First-principles data

Task: estimate the r²SCAN+rVV10 result for Sb₃O₂S₃ (space group No. 139).
Answer: mean Bader charge on antimony atoms 1.62 e, mean Bader charge on oxygen atoms -1.27 e and mean Bader charge on sulfur atoms -0.78 e

Q: What does r²SCAN+rVV10 give for CuPt-ordered InAs₀.₅P₀.₅?
A: The mean Bader charge on indium atoms is 0.90 e, the mean Bader charge on arsenic atoms is -0.85 e and the mean Bader charge on phosphorus atoms is -0.95 e.

Task: estimate the r²SCAN result for Er₂Rh₃Ge (space group No. 166).
Answer: mean Bader charge on erbium atoms 1.52 e, mean Bader charge on rhodium atoms -0.97 e and mean Bader charge on germanium atoms -0.11 e

Q: What does r²SCAN give for NbMnFeSi (space group F-43m)?
A: The mean Bader charge on niobium atoms is 1.04 e, the mean Bader charge on manganese atoms is -0.21 e, the mean Bader charge on iron atoms is -0.48 e and the mean Bader charge on silicon atoms is -0.35 e.

Task: estimate the r²SCAN result for Nb4RuIr3 (space group Pmmm).
Answer: mean Bader charge on niobium atoms 1.19 e, mean Bader charge on ruthenium atoms -0.80 e and mean Bader charge on iridium atoms -1.33 e

Task: estimate the r²SCAN+rVV10 result for ordered Ta₀.₅Nb₀.₅Te₂ (space group No. 187).
Answer: mean Bader charge on tantalum atoms 1.30 e, mean Bader charge on niobium atoms 1.22 e and mean Bader charge on tellurium atoms -0.63 e

Q: What does r²SCAN+rVV10 give for ordered Hf₀.₅Ti₀.₅Bi₂ (space group No. 97)?
A: The mean Bader charge on hafnium atoms is 1.13 e, the mean Bader charge on titanium atoms is 1.02 e and the mean Bader charge on bismuth atoms is -0.54 e.

Q: What does r²SCAN give for Y3Al2Si2 (space group Immm)?
A: The mean Bader charge on yttrium atoms is 1.53 e and the mean Bader charge on silicon atoms is -2.50 e.

Q: What does r²SCAN+rVV10 give for K3Sc3HfTe8 (space group R-3m)?
A: The mean Bader charge on potassium atoms is 0.79 e, the mean Bader charge on scandium atoms is 1.71 e, the mean Bader charge on hafnium atoms is 1.90 e and the mean Bader charge on tellurium atoms is -1.18 e.

Q: What does r²SCAN+rVV10 give for C₁₆H₁₆ClNO₂S (space group No. 2)?
A: The mean Bader charge on carbon atoms is 0.02 e, the mean Bader charge on hydrogen atoms is 0.09 e, the mean Bader charge on oxygen atoms is -1.38 e, the mean Bader charge on nitrogen atoms is -1.34 e, the mean Bader charge on sulfur atoms is 2.63 e and the mean Bader charge on chlorine atoms is -0.25 e.

Q: What does r²SCAN give for Sr₆CuAg₂ (space group No. 12)?
A: The mean Bader charge on strontium atoms is 0.99 e, the mean Bader charge on copper atoms is -1.87 e and the mean Bader charge on silver atoms is -2.02 e.

Q: What does r²SCAN give for ScNiPtIn (space group No. 216)?
A: The mean Bader charge on scandium atoms is 1.62 e, the mean Bader charge on nickel atoms is -0.46 e, the mean Bader charge on platinum atoms is -1.57 e and the mean Bader charge on indium atoms is 0.42 e.

Task: estimate the r²SCAN result for PuPtIn (space group No. 189).
Answer: mean Bader charge on plutonium atoms 1.37 e, mean Bader charge on platinum atoms -1.57 e and mean Bader charge on indium atoms 0.20 e

Q: What does r²SCAN give for Ni12GaGe3 (space group P4/mmm)?
A: The mean Bader charge on nickel atoms is -0.09 e, the mean Bader charge on gallium atoms is 0.46 e and the mean Bader charge on germanium atoms is 0.22 e.

Task: estimate the r²SCAN result for Sr₅Ca (space group No. 38).
Answer: mean Bader charge on calcium atoms -0.70 e

Q: What does r²SCAN give for Y₆Fe (space group No. 62)?
A: The mean Bader charge on yttrium atoms is 0.56 e and the mean Bader charge on iron atoms is -3.10 e.

Task: estimate the r²SCAN+rVV10 result for K₄LiPa₃Se₈ (space group No. 166).
Answer: mean Bader charge on potassium atoms 0.79 e, mean Bader charge on lithium atoms 0.91 e, mean Bader charge on protactinium atoms 2.03 e and mean Bader charge on selenium atoms -1.27 e

Q: What does r²SCAN+rVV10 give for Ca4Te3Br2 (space group C2/m)?
A: The mean Bader charge on calcium atoms is 1.50 e, the mean Bader charge on tellurium atoms is -1.45 e and the mean Bader charge on bromine atoms is -0.83 e.

Task: estimate the r²SCAN+U result for TlBe₂NpCl₈ (space group No. 148).
Answer: mean Bader charge on thallium atoms 0.83 e, mean Bader charge on beryllium atoms 1.72 e, mean Bader charge on neptunium atoms 2.15 e and mean Bader charge on chlorine atoms -0.80 e

Q: What does r²SCAN+U give for Mn₃Pa₂O₈ (space group No. 12)?
A: The mean Bader charge on manganese atoms is 1.55 e, the mean Bader charge on protactinium atoms is 2.94 e and the mean Bader charge on oxygen atoms is -1.32 e.

Q: What does r²SCAN+rVV10 give for Y₄Sb₃S (space group No. 65)?
A: The mean Bader charge on yttrium atoms is 1.74 e, the mean Bader charge on antimony atoms is -1.79 e and the mean Bader charge on sulfur atoms is -1.58 e.

Task: estimate the r²SCAN result for CaMg₂Ni₂ (space group No. 139).
Answer: mean Bader charge on calcium atoms 1.37 e, mean Bader charge on magnesium atoms 1.37 e and mean Bader charge on nickel atoms -2.06 e

Task: estimate the r²SCAN result for SrPdAgSi₂ (space group No. 119).
Answer: mean Bader charge on strontium atoms 1.39 e, mean Bader charge on palladium atoms -0.69 e, mean Bader charge on silver atoms -0.38 e and mean Bader charge on silicon atoms -0.16 e

Task: estimate the r²SCAN+rVV10 result for Tl₂OsBr₄Cl₂ (space group No. 12).
Answer: mean Bader charge on thallium atoms 0.74 e, mean Bader charge on osmium atoms 1.27 e, mean Bader charge on bromine atoms -0.44 e and mean Bader charge on chlorine atoms -0.49 e